DFT results

W (space group Im-3m), (111) surface, 5.5 Å film by DFT (LDA) (remark: doubtful: it includes the strain energy of another functional's geometry) => surface formation energy 3.92 J/m^2; vs experimental value: W (Im-3m): mean surface energy 2.9 J/m² (crystal-vapour)
FeB-type SiTi (100) surface (space group Pnma, #62), slab thickness = 12.9 Å by DFT-PBEsol => surface formation energy 2.62 J/m^2
Li5NaP2 (11-20) surface (space group P3m1, #156), slab thickness = 10.8 Å by DFT-PBEsol => surface formation energy 0.68 J/m^2
Fe (space group Fm-3m), (111) surface, 9.8 Å film by EAM (force field) => surface formation energy 2.16 J/m^2; vs experimental value: Fe (Im-3m): mean surface energy 2.1 J/m² (generally measured just below the melting point)
Hg4MgTe5 (100) surface (space group I-4m2, #119), slab thickness = 4.6 Å by r2SCAN+rVV10 (remark: doubtful: it includes the strain energy of another functional's geometry) => surface formation energy 0.25 J/m^2
thortveitite-type In2O7Si2 (110) surface, slab thickness = 15.6 Å by DFT (LDA) (remark: doubtful: it includes the strain energy of another functional's geometry) => surface formation energy 1.28 J/m^2
antifluorite Na2S (110) surface, slab thickness = 13.9 Å by revPBE+D3 (remark: doubtful: it includes the strain energy of another functional's geometry) => surface formation energy 0.60 J/m^2
ScGaN2 (space group P3m1), (11-20) surface, 10.2 Å film by MACE-MPA-0+D3(BJ) (machine-learned potential) => surface formation energy 1.61 J/m^2
Ag3In (100) surface (space group I4/mmm, #139), slab thickness = 4.2 Å by DFT-PBE => surface formation energy 0.71 J/m^2
Al2CTe (11-20) surface (space group R3m, #160), slab thickness = 5.4 Å by PET-MAD-S 1.6 (machine-learned potential) => surface formation energy 0.75 J/m^2
9R-SZn (11-20) surface (space group R3m, #160), slab thickness = 7.5 Å by DFT (LDA) => surface formation energy 0.61 J/m^2
Al5GaAs6 (space group P31m), (10-10) surface, 6.1 Å film by MACE-MPA-0 (machine-learned potential) => surface formation energy 0.60 J/m^2
MnP-type NiSi (100) surface, slab thickness = 10.2 Å by DFT-PBEsol => surface formation energy 2.43 J/m^2
HfNi4As2 (space group P42/mnm), (001) surface, 9.4 Å film by DFT-PBEsol (remark: doubtful: it includes the strain energy of another functional's geometry) => surface formation energy 1.84 J/m^2
WC-type NW (11-20) surface, slab thickness = 8.5 Å by PET-OMAD-S (machine-learned potential) => surface formation energy 1.88 J/m^2
CGeSi2 (11-20) surface (space group R3m, #160), slab thickness = 3.4 Å by MACE-MPA-0 (machine-learned potential) => surface formation energy 0.67 J/m^2